First-principles data

r2SCAN+D3(BJ) gives InGa₃Te₃S [P3m1] (external pressure of 1.5 GPa) a lowest optical-branch frequency at the BZ center (negative for an imaginary mode) of 22.88 cm-1.

r²SCAN gives Sr₄GeTeI₂ [P2/m] (+3% strain along [100], no Poisson relaxation) a lowest optical-branch frequency at the BZ center (negative for an imaginary mode) of 22.06 cm-1.

PET-MAD-S 1.6 (machine-learned potential) gives Ba₂Al₄Si₃Ge [P4̄m2] a lowest optical-branch frequency at the BZ center (negative for an imaginary mode) of 72.24 cm-1.

PBEsol predicts that PdNiCu₄ [P4/mmm] has a lowest optical-branch frequency at the BZ center (negative for an imaginary mode) of 97.38 cm-1, a basal-plane resistivity due to electron-phonon scattering at 300 K of 2.706 μΩ cm, a phonon contribution to the c-axis resistivity at 300 K of 2.856 μΩ cm and an electron mean free path at 300 K of 31.68 nm.

PET-OMAD-S (machine-learned potential) gives LaInS₂ [Amm2] a lowest optical-branch frequency at the BZ center (negative for an imaginary mode) of 22.89 cm-1.

PBEsol predicts that ScCoIr2B2 [Cccm] has a lowest optical-branch frequency at the BZ center (negative for an imaginary mode) of -81.37 cm-1.

PET-MAD-S 1.6 (machine-learned potential) predicts that CdZn₃TeSe₃ [Pm] has a lowest optical-branch frequency at the BZ center (negative for an imaginary mode) of 47.23 cm-1.

r²SCAN gives Ru₂PtAl₃ [Cmmm] (external pressure of 3 GPa) a lowest optical-branch frequency at the BZ center (negative for an imaginary mode) of 115.3 cm-1.

SevenNet-0 (machine-learned potential) gives CsKIn₂Pb₂ [P4mm] a lowest optical-branch frequency at the BZ center (negative for an imaginary mode) of 23.82 cm-1.

PET-OMat-S (machine-learned potential) predicts that Y₂Ni₂Ga [Immm] (+1.5% biaxial strain in (001), no Poisson relaxation) has a lowest optical-branch frequency at the BZ center (negative for an imaginary mode) of 113.7 cm-1.

HISS predicts that RhZn₂Al₆ [P6̄2m] has a lowest optical-branch frequency at the BZ center (negative for an imaginary mode) of 84.94 cm-1.

PBEsol gives Ba₃IrO₆ [C2/m] (remark: not the ground state) a lowest optical-branch frequency at the BZ center (negative for an imaginary mode) of 68.07 cm-1.

PET-MAD-S 1.6 (machine-learned potential) gives BaPdInGa [R3m] a lowest optical-branch frequency at the BZ center (negative for an imaginary mode) of 72.38 cm-1.

HSE06 gives MoNi₃ [Pmmm] a lowest optical-branch frequency at the BZ center (negative for an imaginary mode) of 119.9 cm-1.

PBEsol+SOC predicts that Sn₂C [Fm3̄m] has a lowest optical-branch frequency at the BZ center (negative for an imaginary mode) of -79.29 cm-1.

r²SCAN predicts that omega-columbium [P6/mmm] (uniaxial strain ε = +3% along [11̄00]) has a lowest optical-branch frequency at the BZ center (negative for an imaginary mode) of -160.0 cm-1.

PET-MAD-S 1.6 (machine-learned potential) predicts that PbTi₂O₅ [Pmmn] has a lowest optical-branch frequency at the BZ center (negative for an imaginary mode) of 30.29 cm-1.

LDA gives CuYIn [P63/mmc] a lowest optical-branch frequency at the BZ center (negative for an imaginary mode) of 24.27 cm-1.

r²SCAN predicts that Cu₂CdGeSe₃Te [Cm] (uniaxial strain ε = -0.5% along [010]) has a lowest optical-branch frequency at the BZ center (negative for an imaginary mode) of 45.63 cm-1.

r²SCAN gives WGe₅C₆ [C222] (external pressure of 6 GPa) a lowest optical-branch frequency at the BZ center (negative for an imaginary mode) of 140.5 cm-1.

PET-OMat-S (machine-learned potential) predicts that Rb₂BaThSe₄ [P2/m] has a lowest optical-branch frequency at the BZ center (negative for an imaginary mode) of 41.05 cm-1.

HSE06 gives SnGe4Si [Imm2] (at 4.5 GPa) a lowest optical-branch frequency at the BZ center (negative for an imaginary mode) of 61.38 cm-1.

PBEsol gives Ti₆TaAlC₄ [P6̄m2] a lowest optical-branch frequency at the BZ center (negative for an imaginary mode) of 29.55 cm-1.

PBEsol gives CaPtAuIn [R3m] a lowest optical-branch frequency at the BZ center (negative for an imaginary mode) of 51.50 cm-1.